Relaxed structures from a DFT study of interstitial C near the interface of SiO2 on the polar faces of 4H-SiC (model 3)

They can include metastable forms and reference structures, such as a clean host or a free molecule. Learned potentials proposed many of the starting structures, and made any amorphous part.

A periodic cell (C92H8O62Si119, charge -1, net moment 1 μB), relaxed in r2SCAN:
281
Lattice="11.0972 0 0 -0.4268 11.089 0 -0.2774 0.1456 26.3739" pbc="T T T"
C 7.994 0.77 0.638
C 4.117 4.51 0.644
C 10.082 2.989 0.713
C 7.131 3.778 0.679
C 1.164 5.267 0.746
C 3.275 7.496 0.747
C 5.467 9.633 0.7
C -0.402 11.022 0.677
C 5.038 1.537 0.75
C 9.305 5.968 0.796
C 6.292 6.713 0.776
C 0.396 8.179 0.799
C 8.483 8.958 0.82
C 2.444 10.445 0.816
C 2.106 2.179 0.851
Si 9.765 1.203 1.188
Si 0.691 3.541 1.19
Si 6.75 2.032 1.312
Si 3.789 2.8 1.336
Si 8.838 4.241 1.323
Si 5.841 4.99 1.311
Si 2.872 5.772 1.317
Si 8.013 7.191 1.345
Si 4.975 7.933 1.333
Si 4.192 10.892 1.317
Si -0.088 6.483 1.364
Si 2.063 8.669 1.444
Si 10.214 9.391 1.441
Si 7.143 10.166 1.353
Si 1.593 0.51 1.504
C 9.736 1.254 3.152
C 6.742 2.024 3.207
C 3.759 2.769 3.23
C 0.755 3.496 3.173
C 8.861 4.237 3.217
C 5.867 4.98 3.211
C 2.885 5.726 3.223
C 8.02 7.21 3.238
C 5.024 7.941 3.24
C 7.162 10.159 3.238
C 4.178 10.89 3.225
C 1.61 0.543 3.343
C -0.089 6.469 3.256
C 2.051 8.702 3.316
C 10.17 9.407 3.306
Si 8.46 2.499 3.815
Si 5.462 3.259 3.848
Si 2.458 3.998 3.828
Si 10.58 4.734 3.833
Si 7.582 5.473 3.841
Si 6.31 0.3 3.852
Si 3.335 1.043 3.873
Si 0.319 1.788 3.85
Si 4.591 6.216 3.85
Si 1.619 6.957 3.88
Si 9.727 7.685 3.889
Si 6.729 8.429 3.858
Si 3.761 9.173 3.889
Si 0.767 9.907 3.943
Si 8.878 10.648 3.858
C 6.312 0.295 5.75
C 8.453 2.506 5.726
C 5.462 3.255 5.743
C 2.466 3.995 5.739
C 10.587 4.736 5.743
C 7.59 5.473 5.742
C 4.599 6.212 5.75
C 3.33 1.039 5.769
C 0.329 1.786 5.757
C 1.62 6.955 5.775
C 9.728 7.69 5.781
C 6.737 8.427 5.756
C 3.755 9.174 5.782
C 0.764 9.909 5.822
C 8.875 10.647 5.76
Si 8.879 4.238 6.347
Si 1.614 0.557 6.397
Si 9.728 1.282 6.37
Si 6.742 2.02 6.353
Si 3.749 2.769 6.364
Si 0.765 3.507 6.373
Si 5.88 4.982 6.36
Si 2.895 5.718 6.375
Si -0.084 6.461 6.386
Si 8.019 7.197 6.374
Si 5.029 7.934 6.38
Si 2.049 8.675 6.41
Si 10.15 9.416 6.408
Si 7.168 10.148 6.372
Si 4.181 10.896 6.385
C 6.739 2.016 8.239
C 8.886 4.243 8.236
C 5.879 4.983 8.247
C 1.615 0.555 8.297
C 9.731 1.277 8.255
C 3.747 2.768 8.252
C 0.772 3.507 8.27
C 2.895 5.72 8.27
C -0.079 6.47 8.281
C 8.026 7.199 8.261
C 5.025 7.931 8.271
C 2.046 8.675 8.303
C 10.155 9.417 8.305
C 7.171 10.139 8.264
C 4.176 10.893 8.27
Si 7.172 3.75 8.838
Si 11.002 0.055 8.928
Si 8.025 0.779 8.864
Si 5.019 1.536 8.873
Si 2.053 2.281 8.916
Si 10.16 2.999 8.872
Si 4.167 4.485 8.886
Si 1.192 5.233 8.908
Si 9.311 5.974 8.88
Si 6.322 6.71 8.875
Si 3.319 7.436 8.921
Si 0.341 8.193 8.942
Si 8.456 8.912 8.923
Si 5.458 9.657 8.887
Si 2.47 10.403 8.915
C 8.018 0.767 10.739
C 7.177 3.751 10.704
C -0.101 0.062 10.844
C 5.01 1.534 10.76
C 2.058 2.287 10.828
C 10.161 2.989 10.756
C 4.162 4.485 10.78
C 1.188 5.237 10.809
C 9.328 5.978 10.768
C 6.331 6.712 10.754
C 3.312 7.431 10.831
C 8.468 8.902 10.84
C 5.457 9.65 10.773
C 2.47 10.406 10.811
C 0.348 8.207 10.865
Si 6.737 2.019 11.287
Si 8.894 4.243 11.314
Si 5.889 4.982 11.309
Si 1.62 0.557 11.438
Si 9.681 1.29 11.429
Si 0.752 3.513 11.412
Si 8.037 7.156 11.44
Si 5.037 7.919 11.39
Si 7.168 10.137 11.392
Si 4.186 10.89 11.393
Si 3.775 2.778 11.466
Si 2.886 5.696 11.464
Si -0.076 6.474 11.456
Si 2.064 8.697 11.486
Si 10.163 9.435 11.516
C 6.731 1.999 13.099
C 8.92 4.255 13.138
C 5.872 4.988 13.126
C 1.623 0.588 13.322
C 0.723 3.517 13.294
C 5.044 7.886 13.263
C 7.156 10.113 13.269
C 4.208 10.885 13.279
C 9.628 1.3 13.357
C 3.808 2.783 13.447
C 2.881 5.672 13.416
C -0.052 6.484 13.372
C 8.043 7.112 13.37
C 2.097 8.722 13.419
C 10.172 9.46 13.483
Si 6.34 0.336 13.782
Si 0.256 1.793 13.843
Si 4.644 6.145 13.85
Si 6.756 8.355 13.849
Si 3.377 1.027 13.915
Si 8.299 2.655 13.865
Si 5.662 3.303 13.894
Si 10.529 4.758 13.889
Si 7.551 5.267 13.887
Si 2.404 3.914 14.04
Si 1.663 6.988 13.996
Si 9.733 7.682 14.018
Si 3.87 9.162 13.964
Si 8.795 10.661 14.004
Si 0.826 9.991 14.067
C 7.179 3.731 15.115
O 6.471 0.564 15.399
O 3.445 0.856 15.537
O 0.112 1.857 15.456
O 10.233 4.826 15.523
O 4.854 5.969 15.461
H 9.728 7.644 15.501
O 6.721 8.261 15.475
O 1.782 7.157 15.623
O 4.242 9.145 15.598
O 8.477 10.677 15.64
O 2.068 3.632 15.676
O 1.047 10.238 15.712
H 7.184 3.725 16.2
Si 1.036 2.635 16.524
Si 5.565 8.753 16.5
Si 7.134 11.111 16.466
Si 2.434 0.161 16.592
Si 10.541 4.869 17.11
Si 4.727 6.056 17.058
Si 1.881 6.749 17.175
O 1.728 1.433 17.337
O 6.316 9.959 17.286
O 7.958 1.203 17.474
O 0.019 3.409 17.514
O 0.635 5.841 17.5
O 3.197 5.886 17.488
O 5.236 7.535 17.51
O 5.528 4.843 17.728
O 2.79 10.53 17.787
O 9.364 5.481 18.039
O 1.815 7.946 18.238
Si 7.644 1.703 18.962
O 7.076 3.215 18.968
Si 5.746 4.114 19.153
O 10.565 7.643 19.395
Si 2.651 10.516 19.403
Si 9.691 6.26 19.459
O 4.5 3.171 19.573
Si 0.987 8.205 19.617
O 6.557 0.727 19.676
O 9.026 1.676 19.802
O 1.23 9.81 19.816
O 3.921 9.622 19.886
O 3.102 0.933 20.004
O 8.245 6.653 20.037
O 5.974 5.27 20.25
O 10.493 5.17 20.365
O 6.019 7.926 20.496
Si 3.848 2.191 20.704
Si 6.816 6.548 20.771
O 1.592 7.474 20.91
Si 4.877 8.958 21.02
Si 6.288 0.664 21.29
Si 9.062 1.745 21.417
O 5.007 1.57 21.649
O 2.87 3.054 21.637
O 5.642 10.213 21.73
O 9.523 3.208 21.881
Si 10.43 4.546 21.859
O 10.022 0.605 22.02
O 7.566 1.39 21.965
O 3.949 8.107 22.003
O 2.948 5.674 22.108
Si 2.578 7.261 22.191
O 7.091 6.261 22.343
O 0.765 4.246 22.507
Si 2.384 4.248 22.615
O 9.675 5.648 22.756
O 8.494 9.607 23.254
Si 8.245 5.928 23.42
O 1.879 7.754 23.543
Si 9.33 10.996 23.453
O 2.88 4.012 24.147
O -0.294 10.832 24.075
O 8.451 7.226 24.339
O 8.841 0.844 24.405
O 7.913 4.713 24.417
Si 7.843 8.699 24.43
O 6.235 8.579 24.53
O 6.806 2.405 24.703
O 5.356 4.613 24.669
O 5.792 11.056 24.677
O 3.682 9.144 24.794
O 3.447 6.457 24.863
H -0.054 7.99 24.964
Si 3.824 4.927 25.139
Si 2.561 7.91 25.128
Si 7.41 0.98 25.164
Si 6.724 3.931 25.193
Si 5.156 9.634 25.209
Si 0.301 10.397 25.512
C 0.567 8.545 25.671
O 8.425 9.387 25.773
O 1.839 10.979 25.782
H 4.712 1.68 26.027
H 9.8 3.184 25.989
H 0.864 5.459 26.022
O 1.187 2.859 26.144
H 9.058 6.13 26.08
H 6 6.866 26.054

A periodic cell (C92H8O62Si119, charge +2), relaxed in r2SCAN:
281
Lattice="11.0972 0 0 -0.4268 11.089 0 -0.2774 0.1456 26.3739" pbc="T T T"
C 4.148 4.492 0.611
C 3.346 7.497 0.562
C 0.061 0.058 0.701
C 8.057 0.812 0.667
C 5.048 1.548 0.722
C 10.164 3.033 0.72
C 7.165 3.79 0.67
C 1.188 5.234 0.732
C 5.515 9.699 0.748
C 1.986 2.197 0.761
C 9.323 5.993 0.776
C 6.339 6.737 0.765
C 0.39 8.174 0.779
C 8.488 9.004 0.818
C 2.446 10.424 0.837
Si 9.808 1.29 1.28
Si 6.753 2.059 1.329
Si 3.736 2.767 1.273
Si 0.76 3.516 1.346
Si 8.88 4.25 1.331
Si 5.862 4.987 1.316
Si 2.901 5.745 1.264
Si 5.034 7.955 1.333
Si 4.186 10.938 1.349
Si -0.062 6.463 1.368
Si 8.025 7.123 1.429
Si 2.083 8.665 1.369
Si 10.302 9.453 1.381
Si 7.168 10.247 1.426
Si 1.648 0.556 1.619
C 9.758 1.289 3.19
C 6.753 2.038 3.204
C 3.743 2.772 3.182
C 0.773 3.512 3.229
C 8.881 4.25 3.213
C 5.882 4.992 3.196
C 2.913 5.744 3.17
C -0.072 6.469 3.241
C 5.037 7.957 3.207
C 2.073 8.676 3.249
C 10.19 9.433 3.244
C 4.188 10.908 3.229
C 8.039 7.223 3.257
C 7.192 10.182 3.257
C 1.633 0.551 3.401
Si 5.456 3.268 3.841
Si 2.482 4.016 3.845
Si 4.606 6.225 3.849
Si 6.321 0.322 3.88
Si 3.357 1.064 3.914
Si 0.338 1.807 3.917
Si 8.467 2.521 3.85
Si 10.594 4.747 3.873
Si 7.596 5.466 3.866
Si 1.639 6.954 3.877
Si 9.762 7.703 3.891
Si 6.741 8.447 3.878
Si 3.764 9.182 3.886
Si 0.793 9.894 3.942
Si 8.912 10.67 3.885
C 8.463 2.519 5.737
C 5.466 3.264 5.728
C 2.486 4.011 5.737
C 7.602 5.482 5.743
C 4.611 6.226 5.733
C 6.325 0.305 5.753
C 3.347 1.054 5.783
C 0.344 1.796 5.786
C 10.596 4.749 5.756
C 1.636 6.96 5.761
C 9.746 7.706 5.767
C 6.746 8.439 5.751
C 3.763 9.182 5.765
C 0.781 9.907 5.808
C 8.897 10.655 5.763
Si 1.631 0.56 6.423
Si 9.739 1.293 6.401
Si 6.749 2.033 6.372
Si 3.763 2.783 6.389
Si 0.782 3.522 6.401
Si 8.891 4.249 6.376
Si 5.887 4.991 6.37
Si 2.91 5.73 6.391
Si -0.069 6.473 6.402
Si 8.034 7.209 6.385
Si 5.036 7.945 6.392
Si 2.062 8.677 6.424
Si 10.169 9.423 6.429
Si 7.183 10.16 6.391
Si 4.192 10.904 6.405
C 6.745 2.025 8.243
C 8.895 4.252 8.246
C 5.886 4.991 8.244
C 1.627 0.558 8.306
C 9.74 1.285 8.267
C 3.757 2.778 8.261
C 0.784 3.518 8.28
C 2.905 5.731 8.271
C -0.067 6.482 8.281
C 8.038 7.21 8.257
C 5.034 7.941 8.267
C 2.056 8.683 8.303
C 10.169 9.426 8.309
C 7.183 10.148 8.266
C 4.185 10.899 8.275
Si 8.032 0.789 8.884
Si 5.027 1.543 8.894
Si 2.063 2.288 8.937
Si 10.17 3.007 8.893
Si 7.179 3.757 8.854
Si 4.174 4.495 8.904
Si 1.2 5.244 8.924
Si 9.323 5.984 8.895
Si 6.331 6.718 8.882
Si 3.327 7.446 8.935
Si 8.467 8.922 8.938
Si 5.469 9.666 8.901
Si 2.48 10.408 8.937
Si -0.085 0.063 8.951
Si 0.352 8.202 8.963
C 7.182 3.755 10.711
C 8.025 0.774 10.752
C 5.016 1.539 10.773
C 2.065 2.293 10.84
C 10.169 2.995 10.767
C 4.164 4.494 10.789
C 1.19 5.245 10.814
C 9.338 5.986 10.772
C 6.339 6.72 10.751
C 3.317 7.441 10.835
C 8.477 8.91 10.844
C 5.466 9.66 10.777
C 2.477 10.412 10.827
C -0.092 0.069 10.857
C 0.357 8.214 10.877
Si 6.742 2.023 11.311
Si 8.9 4.25 11.326
Si 5.896 4.989 11.317
Si 0.758 3.52 11.429
Si 8.045 7.162 11.446
Si 5.044 7.93 11.393
Si 7.176 10.143 11.409
Si 4.194 10.895 11.418
Si 1.628 0.565 11.463
Si 9.688 1.296 11.452
Si 3.781 2.785 11.488
Si 2.882 5.708 11.475
Si -0.069 6.482 11.478
Si 2.071 8.703 11.511
Si 10.171 9.442 11.535
C 6.735 1.999 13.121
C 8.925 4.26 13.144
C 5.875 4.994 13.13
C 1.628 0.597 13.345
C 0.728 3.525 13.307
C 5.049 7.896 13.254
C 7.162 10.114 13.282
C 4.213 10.885 13.304
C 9.635 1.304 13.38
C 2.868 5.688 13.416
C -0.048 6.492 13.395
C 8.05 7.114 13.363
C 2.102 8.73 13.445
C 3.813 2.789 13.465
C 10.177 9.465 13.494
Si 6.346 0.334 13.808
Si 4.633 6.158 13.816
Si 6.762 8.35 13.848
Si 3.384 1.03 13.944
Si 0.262 1.804 13.868
Si 8.305 2.662 13.88
Si 5.667 3.311 13.91
Si 10.53 4.765 13.902
Si 7.555 5.276 13.89
Si 2.41 3.928 14.049
Si 1.662 7.005 14.043
Si 9.732 7.688 14.029
Si 3.878 9.157 13.99
Si 8.8 10.661 14.024
Si 0.827 10 14.089
C 7.188 3.743 15.121
O 6.473 0.532 15.43
O 4.772 6.006 15.421
O 0.122 1.888 15.483
O 10.221 4.825 15.536
H 9.711 7.651 15.512
O 6.738 8.212 15.471
O 3.452 0.839 15.568
O 4.254 9.088 15.628
O 2.082 3.664 15.688
O 1.765 7.211 15.684
O 1.03 10.252 15.738
O 8.48 10.65 15.661
H 7.191 3.736 16.205
Si 1.056 2.67 16.54
Si 5.582 8.658 16.511
Si 7.127 11.044 16.486
Si 2.416 0.175 16.617
Si 4.651 5.971 17.005
Si 10.522 4.887 17.119
Si 1.837 6.792 17.243
O 6.319 9.876 17.304
O 1.743 1.467 17.361
O 7.942 1.122 17.528
O 0.063 3.462 17.545
O 5.276 4.546 17.451
O 0.534 5.948 17.526
O 3.138 5.902 17.519
O 5.286 7.399 17.506
O 2.717 10.523 17.848
O 9.318 5.442 18.068
O 1.813 7.867 18.462
O 6.897 3.156 18.927
Si 5.529 4.011 18.946
Si 7.562 1.686 18.963
Si 9.595 6.289 19.445
O 10.472 7.673 19.465
Si 2.584 10.508 19.455
O 4.347 3.129 19.608
O 6.549 0.675 19.744
O 5.674 5.408 19.738
O 8.923 1.816 19.848
Si 0.889 8.213 19.754
O 3.882 9.634 19.942
O 1.17 9.812 19.908
O 8.118 6.679 19.97
O 3.022 0.896 20.133
O 10.378 5.27 20.46
Si 6.638 6.39 20.536
O 5.924 7.837 20.658
Si 3.776 2.167 20.783
Si 4.806 8.934 21.064
O 1.322 7.613 21.228
Si 6.26 0.624 21.339
Si 8.955 1.916 21.443
O 4.995 1.564 21.691
O 2.821 3.039 21.769
O 5.614 10.163 21.816
Si 10.274 4.648 21.933
O 6.89 5.467 21.892
O 9.217 3.416 21.953
O 3.811 8.139 22.049
O 10.178 1.061 22.079
O 7.586 1.263 22.056
O 2.779 5.691 22.13
Si 2.481 7.276 22.305
O 0.604 4.249 22.565
Si 2.235 4.257 22.65
O 9.037 9.757 22.771
O 9.494 5.726 22.891
Si 7.892 5.828 23.078
O 7.617 7.452 23.099
Si 9.622 11.205 23.341
Si 8.268 8.725 23.663
O 2.151 7.619 23.91
O -0.053 11.111 24.074
O 2.694 4.162 24.225
O 8.97 0.457 24.501
O 7.516 5.189 24.503
O 4.386 8.899 24.629
O 6.292 0.194 24.689
O 7.505 2.564 24.657
O 5.26 3.88 24.659
O 4.205 6.29 24.747
Si 3.347 7.648 25.042
O 7.124 9.139 24.977
Si 3.943 4.715 25.111
O 9.158 8.507 25.082
Si 7.63 1.057 25.191
Si 6.784 3.909 25.199
Si 5.407 9.881 25.34
Si 0.904 0.425 25.546
O 1.415 1.995 25.706
O 1.827 10.574 25.766
C 8.194 8.941 25.852
H 4.747 1.676 25.999
H 9.926 3.214 25.996
H 0.857 5.365 26.007
H 6.099 6.856 26.044
H 9.041 6.127 26.056
H 0.16 8.319 26.06

A periodic cell (C92H8O62Si119, charge +2), relaxed in r2SCAN:
281
Lattice="11.0972 0 0 -0.4268 11.089 0 -0.2774 0.1456 26.3739" pbc="T T T"
C 4.121 4.555 0.608
C 3.288 7.54 0.57
C 0.012 0.101 0.719
C 8.004 0.881 0.663
C 5.009 1.605 0.711
C 1.939 2.232 0.718
C 10.125 3.073 0.713
C 7.135 3.858 0.657
C 1.156 5.275 0.728
C 5.486 9.739 0.671
C 9.296 6.028 0.774
C 6.305 6.787 0.753
C 0.355 8.22 0.786
C 8.472 9 0.765
C 2.402 10.465 0.817
Si 3.696 2.815 1.241
Si 9.757 1.335 1.274
Si 6.71 2.121 1.321
Si 0.723 3.552 1.325
Si 8.849 4.293 1.328
Si 5.834 5.044 1.313
Si 2.866 5.793 1.265
Si 5.004 8.012 1.296
Si 7.129 10.291 1.343
Si 4.161 10.974 1.305
Si -0.094 6.5 1.367
Si 7.992 7.165 1.409
Si 2.051 8.71 1.375
Si 10.304 9.515 1.408
Si 1.618 0.603 1.599
C 9.726 1.323 3.185
C 6.722 2.08 3.195
C 3.71 2.808 3.161
C 0.746 3.541 3.214
C 8.854 4.282 3.21
C 5.856 5.029 3.192
C 2.884 5.778 3.169
C -0.098 6.5 3.24
C 8.014 7.25 3.244
C 5.008 7.994 3.184
C 7.171 10.205 3.198
C 4.16 10.939 3.198
C 2.043 8.71 3.251
C 10.159 9.462 3.25
C 1.607 0.585 3.386
Si 6.297 0.349 3.843
Si 8.437 2.554 3.843
Si 5.425 3.302 3.829
Si 2.454 4.046 3.833
Si 4.58 6.262 3.835
Si 3.334 1.096 3.892
Si 0.31 1.837 3.905
Si 10.568 4.774 3.864
Si 7.57 5.499 3.858
Si 1.613 6.985 3.874
Si 9.731 7.726 3.886
Si 6.716 8.478 3.85
Si 3.742 9.215 3.869
Si 0.772 9.93 3.937
Si 8.875 10.703 3.867
C 6.308 0.324 5.728
C 8.442 2.542 5.731
C 5.443 3.287 5.718
C 2.465 4.032 5.73
C 10.577 4.77 5.75
C 7.582 5.504 5.737
C 4.592 6.25 5.724
C 6.726 8.463 5.732
C 8.873 10.677 5.749
C 3.329 1.076 5.768
C 0.324 1.818 5.778
C 1.616 6.983 5.757
C 9.726 7.727 5.762
C 3.744 9.206 5.753
C 0.76 9.931 5.802
Si 1.613 0.582 6.412
Si 9.719 1.313 6.389
Si 6.728 2.051 6.356
Si 3.743 2.803 6.379
Si 0.763 3.542 6.392
Si 8.871 4.27 6.367
Si 5.868 5.012 6.359
Si 2.892 5.751 6.381
Si -0.088 6.493 6.394
Si 8.013 7.231 6.373
Si 5.019 7.967 6.377
Si 2.045 8.699 6.414
Si 10.148 9.445 6.417
Si 7.162 10.179 6.376
Si 4.176 10.924 6.388
C 6.731 2.034 8.233
C 8.882 4.263 8.24
C 5.873 5.002 8.236
C 8.025 7.223 8.249
C 1.615 0.571 8.3
C 9.727 1.296 8.26
C 3.744 2.788 8.255
C 0.771 3.529 8.274
C 2.892 5.742 8.264
C -0.08 6.494 8.275
C 5.022 7.954 8.257
C 2.045 8.697 8.296
C 10.156 9.439 8.301
C 7.169 10.16 8.256
C 4.174 10.912 8.265
Si 7.167 3.765 8.845
Si -0.095 0.074 8.944
Si 8.021 0.798 8.876
Si 5.016 1.552 8.886
Si 2.052 2.298 8.931
Si 10.158 3.016 8.886
Si 4.163 4.505 8.894
Si 1.189 5.253 8.916
Si 9.311 5.994 8.885
Si 6.319 6.728 8.871
Si 3.317 7.457 8.924
Si 8.456 8.933 8.928
Si 5.457 9.677 8.892
Si 2.471 10.42 8.929
Si 0.341 8.212 8.952
C 8.02 0.775 10.749
C 7.177 3.754 10.706
C 6.333 6.721 10.743
C 5.012 1.539 10.77
C 2.061 2.294 10.838
C 10.163 2.995 10.763
C 4.16 4.495 10.782
C 1.184 5.245 10.808
C 9.332 5.986 10.764
C 3.312 7.442 10.827
C 8.473 8.913 10.838
C 5.46 9.659 10.773
C 2.474 10.415 10.824
C -0.095 0.072 10.855
C 0.353 8.215 10.87
Si 6.738 2.021 11.31
Si 8.896 4.25 11.319
Si 5.892 4.988 11.306
Si 9.685 1.295 11.45
Si 0.753 3.519 11.424
Si 8.042 7.163 11.434
Si 5.039 7.927 11.386
Si 7.172 10.142 11.403
Si 4.193 10.894 11.418
Si 1.626 0.565 11.463
Si 3.778 2.784 11.48
Si 2.878 5.707 11.464
Si -0.073 6.481 11.469
Si 2.068 8.704 11.502
Si 10.171 9.442 11.528
C 6.736 1.988 13.125
C 8.927 4.253 13.14
C 5.88 4.984 13.12
C 0.728 3.516 13.306
C 5.049 7.88 13.253
C 7.164 10.102 13.28
C 4.221 10.874 13.313
C 1.635 0.59 13.353
C 9.636 1.294 13.386
C 2.87 5.677 13.405
C -0.047 6.484 13.389
C 8.055 7.107 13.351
C 2.105 8.721 13.439
C 3.816 2.782 13.461
C 10.188 9.457 13.492
Si 6.356 0.323 13.819
Si 4.634 6.137 13.813
Si 6.764 8.334 13.837
Si 3.394 1.023 13.948
Si 0.264 1.795 13.873
Si 8.306 2.655 13.88
Si 5.67 3.305 13.905
Si 10.533 4.756 13.898
Si 7.558 5.271 13.881
Si 2.413 3.917 14.04
Si 1.666 6.994 14.027
Si 9.735 7.681 14.021
Si 3.88 9.14 13.988
Si 8.807 10.641 14.016
Si 0.841 9.991 14.096
C 7.189 3.74 15.118
O 6.511 0.508 15.449
O 4.771 5.927 15.419
O 0.135 1.871 15.491
O 10.233 4.808 15.537
H 9.71 7.639 15.504
O 6.734 8.162 15.46
O 3.485 0.832 15.577
O 4.25 9.047 15.632
O 2.099 3.645 15.682
O 1.789 7.191 15.669
O 8.498 10.58 15.655
O 1.081 10.231 15.753
H 7.193 3.731 16.202
Si 1.08 2.651 16.539
Si 5.577 8.59 16.502
Si 7.151 10.964 16.489
Si 2.462 0.159 16.632
Si 4.643 5.885 17.003
Si 10.543 4.874 17.116
Si 1.855 6.773 17.223
O 6.315 9.807 17.3
O 1.769 1.447 17.365
O 0.102 3.458 17.548
O 5.217 4.438 17.474
O 3.129 5.849 17.516
O 0.533 5.963 17.516
O 5.286 7.321 17.492
O 8.024 0.976 17.583
O 2.791 10.539 17.888
O 9.343 5.414 18.081
O 1.868 7.866 18.431
O 6.895 3 18.873
Si 7.632 1.576 18.992
Si 5.564 3.906 18.952
Si 9.638 6.296 19.434
O 10.517 7.682 19.427
Si 2.622 10.533 19.491
O 5.798 5.308 19.698
Si 0.939 8.189 19.725
O 6.657 0.528 19.816
O 4.448 3.054 19.759
O 8.957 1.793 19.904
O 8.157 6.71 19.936
O 1.246 9.78 19.923
O 3.994 9.773 20.09
O 2.977 0.913 20.166
O 10.408 5.308 20.48
Si 6.708 6.32 20.506
O 5.894 7.743 20.542
Si 3.799 2.094 20.888
Si 4.827 8.806 21.05
O 1.389 7.564 21.174
Si 6.362 0.565 21.394
Si 9.002 1.961 21.499
O 4.972 1.277 21.742
O 2.891 2.987 21.896
O 6.948 5.474 21.89
O 5.97 9.919 21.931
O 9.235 3.472 21.956
Si 10.272 4.721 21.969
O 7.59 1.328 22.103
O 2.822 5.656 22.119
O 3.848 8.091 22.079
O 10.17 1.095 22.19
Si 2.48 7.229 22.313
O 0.616 4.283 22.569
Si 2.245 4.251 22.695
O 8.594 9.938 22.721
O 9.487 5.822 22.891
O 7.542 7.619 22.865
Si 7.231 9.159 23.03
Si 7.888 6.038 23.072
Si 9.434 11.172 23.393
O 2.061 7.597 23.87
O -0.24 10.97 24.132
O 2.675 4.233 24.272
O 7.492 5.379 24.5
O 6.571 9.225 24.492
O 8.864 0.558 24.566
O 7.479 2.696 24.65
O 5.256 4.047 24.628
O 6.11 0.414 24.735
O 4.006 9.159 24.658
O 4.147 6.429 24.753
Si 3.223 7.759 25.047
O 9.15 8.498 24.965
Si 3.93 4.841 25.12
Si 7.514 1.175 25.2
Si 6.782 4.059 25.175
Si 5.29 9.97 25.212
Si 0.8 0.415 25.534
O 1.333 1.993 25.668
O 1.731 10.582 25.759
C 8.606 8.864 25.912
H 4.722 1.742 25.989
H 9.878 3.246 25.989
H 0.829 5.414 26.003
H 6.088 6.926 26.033
H 9.018 6.156 26.054
H 0.135 8.373 26.066
